Task: estimate the PBEsol ΔSCF on r2SCAN+rVV10 geometries result for an O atom (in O3Ru; bonded to Ru) of reacted RuO4 (split into O3Ru (on Al) and O (on Al)) on pristine Al(111) (adsorbed at an areal density of 0.91/nm²) (remark: not checked against measurements; other products may be lower).
Answer: O 1s BE shift (after adding the work function of the surface without adsorbates, reference: O attached to Ru in RuO4 vapor) -5.66 eV

Q: What does LAK ΔSCF on r2SCAN geometries give for an O atom (neighbours Ga at 1.84 Å (which has 4 O), Ga at 1.96 Å (4 O), Ga at 2.08 Å (6 O); 2.44 Å from the defect) at interstitial H (charge -1; as H on metal; nearest metals Ga at 1.6 Å, Ga at 1.9 Å, Ga at 2.9 Å, Ga at 3.0 Å and Ga at 3.4 Å) in a-Ga2O3 (remark: not checked against measurements; a learned potential made the glass; usually not the lowest form at this charge; includes a lasting rearrangement of the glass; without the cell's charged background, about 0.2 eV higher per unit of positive charge)?
A: The O 1s XPS binding energy shift vs. the mean over O atoms in the defect-free film is -0.87 eV.

Task: estimate the HSE06 ΔSCF result for an O atom (bonded to 1 Al at 1.74 Å and 2 Hf at 2.09 to 2.32 Å; 2.6 Å from the defect's centre; 1.0 Å into the amorphous HfO2 from the interface) at an O vacancy with added H (charge -1; 0.3 Å into the amorphous HfO2 from the interface) in a stack of amorphous HfO2 on an amorphous Al2O3 substrate (remark: atoms' shifts narrowly missed their lab check; one small model of the interface; includes a wider rearrangement of the stack).
Answer: O 1s chemical shift from the average binding energy in the bulk-like region of the amorphous HfO2 in the absence of the defect 0.15 eV

Task: estimate the HSE06 ΔSCF on r2SCAN+rVV10 geometries result for an O atom (bonded to C, and to Al of the surface; O-C 1.21 Å, O-surface Al 1.87 Å; one of 2 alike) of intact adsorbed Mo(CO)6 on clean AlN(10-10) slab (adsorbed at an areal density of 1.08/nm²) (remark: not checked against measurements; a bond of the surface opens).
Answer: ΔEB(O 1s) vs. O bonded to C in gas-phase molybdenum hexacarbonyl -1.81 eV

Q: What does LAK ΔSCF on r2SCAN geometries give for an O atom (of a hydroxyl; neighbours Zn at 1.94 Å (which has 4 O), Zn at 2.05 Å (4 O), Zn at 2.25 Å (3 O); H at 0.969 Å; 0.97 Å from the defect) at interstitial H (charge -1; as a hydroxyl; nearest metals Zn at 2.3 Å, Zn at 2.4 Å, Zn at 2.4 Å, Zn at 2.7 Å and Ga at 2.9 Å) in a-GaZnO (Ga:Zn = 1:2) (remark: a learned potential made the glass; it may ionize in a larger cell; metals trap two of the electrons, and in HSE06 such forms are almost never as stable as charge +1; includes a lasting rearrangement of the glass; without the cell's charged background, about 0.2 eV higher per unit of positive charge)?
A: The O 1s XPS binding energy shift vs. the mean over O atoms in the defect-free film is 1.46 eV.

Task: estimate the r2SCAN ΔSCF result for an O atom (bonded to 1 Si at 1.86 Å, 2 Hf at 2.19 to 2.43 Å and 2 Ti at 2.42 to 2.43 Å; bonded to the added Si; 1.3 Å outside the electrode's outer plane that the polarization points towards) at Si on Ti's site (in the electrode's outer plane that the polarization points towards) in a stack of orthorhombic Hf0.5Zr0.5O2 between TiN(111) electrodes with 5.6 more O per nm² (remark: atoms' shifts narrowly missed their lab check; one small model of the interface; the oxide has a head-to-head domain wall).
Answer: O 1s chemical shift relative to the same atom in the absence of the defect 0.43 eV

Q: What does HSE06 ΔSCF give for an O atom (bonded to 3 Al at 1.77 to 1.87 Å; 2.5 Å from the defect's centre; 2.7 Å into the amorphous Al2O3 from the interface) at an O vacancy (charge 0; 3.3 Å into the amorphous Al2O3 from the interface) in a stack of amorphous Al2O3 on amorphous In3GaZn2O8 (remark: atoms' shifts narrowly missed their lab check; one small model of the interface)?
A: The O 1s chemical shift from the average binding energy in the bulk-like region of the amorphous Al2O3 in the absence of the defect is 0.08 eV.

Q: What does HSE06 ΔSCF give for an O atom (bonded to 3 Ga at 1.86 to 1.87 Å; 2.9 Å from the defect's centre; 3.3 Å into the amorphous InGa3Zn2O8 from the interface) at an O vacancy with added F (charge +1; 1.1 Å into the amorphous InGa3Zn2O8 from the interface) in a stack of amorphous HfO2 on an amorphous InGa3Zn2O8 substrate (remark: atoms' shifts narrowly missed their lab check; one small model of the interface; includes a wider rearrangement of the stack)?
A: The O 1s chemical shift from the average binding energy in the bulk-like region of the amorphous InGa3Zn2O8 in the absence of the defect is 0.82 eV.

Q: What does r2SCAN ΔSCF on HSE06 geometries give for an O atom (bonded to 2 Si at 1.61 to 1.62 Å with an angle of 153°; 2.5 Å from the defect's centre; 4.9 Å into the amorphous SiO2 from the other interface) at an O vacancy (charge 0; 5.5 Å into the amorphous SiO2 from the interface) in a stack of SiO2 on Si0.75Ge0.25(110) strained to Si (remark: atoms' shifts narrowly missed their lab check; one small model of the interface)?
A: The O 1s chemical shift relative to the same atom in the absence of the defect is -0.12 eV.

Q: What does HSE06 ΔSCF on r2SCAN+rVV10 geometries give for an O atom (bonded to C and Si; one of 3 alike) of intact adsorbed Si(OEt)4 on a-Al2O3 (7.2 OH/nm²) (adsorbed at an areal density of 0.45/nm²) (remark: not checked against measurements; one small patch, and a learned potential made the glass; the surface is metastable, as it has a lower form)?
A: The O 1s CLS (ref. O bonded to C and Si in Si(OEt)4 gas) is 0.45 eV.

Task: estimate the HSE06 ΔSCF on r2SCAN geometries result for an O atom (of a hydroxyl; neighbours In at 2.17 Å (which has 6 O), In at 2.29 Å (5 O), In at 2.38 Å (6 O); H at 0.985 Å; 0.98 Å from the defect) at interstitial H (charge -1; as a hydroxyl; nearest metals In at 2.4 Å, Ga at 2.4 Å, In at 2.6 Å, In at 2.6 Å and In at 3.1 Å) in a-InGaO (In:Ga = 2:1) (remark: a learned potential made the glass; metals trap two of the electrons, and in HSE06 such forms are almost never as stable as charge +1; includes a lasting rearrangement of the glass; without the cell's charged background, about 0.2 eV higher per unit of positive charge).
Answer: O 1s XPS binding energy shift vs. the mean over O atoms in the defect-free film 1.47 eV

Task: estimate the HSE06 ΔSCF result for an O atom (bonded to 1 H at 0.96 Å and 1 Ge at 1.74 Å with an angle of 117°; bonded to the added H; 1.9 Å into the amorphous GeO2 from the interface) at interstitial H (charge 0; spin moment 1 μB; 2.4 Å into the amorphous GeO2 from the interface) in a stack of GeO2 on (001)-oriented Ge (remark: atoms' shifts narrowly missed their lab check; one small model of the interface; the mean of any spin-split line; the H stays a proton, with its electrons on the stack's own atoms).
Answer: O 1s chemical shift relative to the same atom in the absence of the defect 1.15 eV

Task: estimate the HSE06 ΔSCF on r2SCAN+rVV10 geometries result for an O atom (in C5H5F3O2; bonded to H and C; donating an H bond to O) of reacted trifluoroacetylacetone (enol) (turned into C6H8F3O2 (with CH3 from the slab, on Si)) on (101) surface of α-cristobalite SiO2 bearing 2.4 trimethylsiloxy and 2.4 OH groups per square nanometer (adsorbed at an areal density of 0.61/nm²) (remark: not checked against measurements; one of several forms of this termination; other products may be lower).
Answer: core-level O 1s binding-energy shift (relative to O bonded to H and C in gaseous Htfac) -1.46 eV

Task: estimate the RPBE ΔSCF on r2SCAN+rVV10 geometries result for an O atom (bonded to H and C) of intact adsorbed HCOOH on bare Cu(100) (coverage 0.99 per nm²) (remark: not checked against measurements).
Answer: O 1s CLS with the bare substrate's work function added, vs. gaseous HCOOH (O site bonded to H and C) -2.62 eV

Q: What does LAK ΔSCF on r2SCAN geometries give for an O atom (bonded to 1 Ti at 2.04 Å and 2 Hf at 2.04 to 2.08 Å; 2.4 Å from the defect's centre; 2.2 Å into the amorphous HfO2 from the electrode's outer plane) at interstitial H (0.9 Å outside the electrode's outer plane) in a stack of HfO2 (amorphous) contacted on both sides by Ti3AlC(001) (remark: atoms' shifts narrowly missed their lab check; one small model of the interface; the stack's own moments are left out; the shift's zero is unsure by a few tenths of an eV)?
A: The O 1s binding energy shift with respect to the average in defect-free amorphous HfO2 at 3–5.5 Å from the metal is -0.34 eV.

Q: What does HSE06 ΔSCF give for an O atom (bonded to 2 Si at 1.62 to 1.66 Å with an angle of 155°; 2.9 Å from the defect's centre; 0.4 Å into the amorphous SiO2 from the interface) at a Si dangling bond (backed by two O and one Si) with added NH2 (charge 0; 1.7 Å into the amorphous SiO2 from the interface) in a stack of SiO2 on Si(110) (remark: atoms' shifts narrowly missed their lab check; one small model of the interface)?
A: The O 1s chemical shift relative to the same atom in the absence of the defect is 0.13 eV.

Q: What does PBEsol ΔSCF on r2SCAN geometries give for Ca on Zr's site next to interstitial F in monoclinic ZrO2 (P21/c) (charge -3, atom: O with 3 Zr at 1.99 to 2.86 Å, 1 Ca at 2.35 Å, 1 F at 2.39 Å and 1 O at 2.43 Å, 2.3 Å from the defect) (remark: such values missed their lab check)?
A: The O 1s core-level shift relative to the same site in the perfect crystal is -1.20 eV and the O 1s XPS chemical shift vs. the mean of all oxygen sites in the defect-free crystal is -1.42 eV.

Q: What does LAK ΔSCF on r2SCAN geometries give for an O atom (neighbours Ga at 1.83 Å (which has 4 O), Ga at 1.86 Å (4 O), Zn at 2.03 Å (4 O)) in amorphous Ga-Zn oxide (Ga:Zn = 1:1) (defect-free, quenched sample 6) (remark: not checked against measurements; a learned potential made the glass)?
A: The O 1s XPS binding energy shift vs. the mean over O atoms in the defect-free film is -0.08 eV.

Q: What does PBEsol ΔSCF on HSE06 geometries give for an O atom (bonded to 1 N at 1.31 Å and 2 In at 2.26 to 2.34 Å; bonded to the added N; 1.7 Å into the amorphous In2O3 from the interface) at an O vacancy with 2 N in place of 2 O beside it (charge +5; spin moment 1 μB; 0.7 Å into the amorphous In2O3 from the interface) in a stack of amorphous HfO2 on an amorphous In2O3 substrate (remark: atoms' shifts narrowly missed their lab check; one small model of the interface; the mean of any spin-split line; includes a wider rearrangement of the stack; an unsure alignment; atoms move off their sites; the defect has rebonded away from its first site)?
A: The O 1s chemical shift from the average binding energy in the bulk-like region of the amorphous In2O3 in the absence of the defect is 2.22 eV.

Task: estimate the PBEsol ΔSCF on r2SCAN+rVV10 geometries result for an O atom (bonded to 2 H, and to Hf of the surface; donating an H bond to F) of intact adsorbed H2O on HfO2 (amorphous, 6.7 surface F per nm²) (adsorbed at an areal density of 0.84/nm²) (remark: not checked against measurements; one small patch, and a learned potential made the glass; the surface is metastable, as it has a lower form; a bond of the surface opens).
Answer: O 1s binding energy shift relative to O bonded to 2 H in gas-phase H2O 0.07 eV

Q: What does HSE06 ΔSCF on r2SCAN geometries give for an O atom (neighbours In at 2.12 Å (which has 5 O), In at 2.13 Å (5 O), Zn at 2.21 Å (5 O), In at 2.36 Å (6 O); 2.03 Å from the defect) at an O vacancy holding one H (charge +1; as H on metal; the missing O was bonded to 4 In; nearest metals In at 2.0 Å, In at 2.3 Å, In at 2.5 Å, In at 2.9 Å and Zn at 3.4 Å) in a-InZnO (In:Zn = 5:1) (remark: not checked against measurements; a learned potential made the glass; without the cell's charged background, about 0.2 eV higher per unit of positive charge)?
A: The O 1s XPS binding energy shift vs. the mean over O atoms in the defect-free film is -0.14 eV.

Q: What does r2SCAN ΔSCF on r2SCAN+rVV10 geometries give for an O atom (bonded to C, and to Ga of the surface) of intact adsorbed acetylacetone (enol) on clean GaN(10-10) slab (adsorbed at an areal density of 1.01/nm²) (remark: not checked against measurements; at best metastable, as a reacted form is lower)?
A: The O 1s XPS chemical shift from O bound to C in gas-phase acetylacetone (Hacac) is -0.46 eV, the initial-state part of the O 1s shift (relative to O bonded to C in gaseous Hacac) is 1.05 eV and the screening contribution to the O 1s CLS vs. O bonded to C in gas-phase acacH is -1.51 eV.

Q: What does PBEsol ΔSCF on HSE06 geometries give for an O atom (bonded to 1 C at 1.43 Å and 1 Si at 1.62 Å with an angle of 137°; 2.6 Å from the defect's centre; 0.6 Å into the amorphous SiO2 from the interface at the C face (000-1) of 4H-SiC) at interstitial H (charge +1; 0.1 Å into the amorphous SiO2 from the interface at the C face (000-1) of 4H-SiC) in a stack of 4H-SiC substrate with its polar faces covered by nitrided SiO2 (remark: atoms' shifts narrowly missed their lab check; one small model of the interface)?
A: The O 1s chemical shift from the average binding energy in the bulk-like region of the amorphous SiO2 in the absence of the defect is 0.27 eV, the O 1s core-level shift in the initial-state approximation, relative to the average for atoms inside the amorphous SiO2 in the absence of the defect is 1.11 eV and the core-hole screening part of the oxygen 1s XPS peak shift from the mean position inside the defect-free amorphous SiO2 layer is -0.84 eV.

Task: estimate the HSE06 ΔSCF on r2SCAN geometries result for F on O's site next to a vacancy of Hf in HfSiO4 (I41/amd) (charge -1, atom: O with 1 O at 1.49 Å and 1 Si at 1.70 Å, 1.9 Å from the defect) (remark: such values missed their lab check).
Answer: O 1s BE shift vs. pristine crystal 1.87 eV